{"compound": "step in which adsorbed Al(CH3)2Cl2 and adsorbed Rh(PF3)2 react to give adsorbed Rh(CH3)(PF3)2 and adsorbed Al(CH3)Cl2 on Al/Rh-terminated RhAl(110)", "method": "r²SCAN+rVV10//rev-vdW-DF2", "remark": "the same calculation in rev-vdW-DF2 missed its lab check", "activation barrier with respect to the separately adsorbed reactants [eV]": 1.56}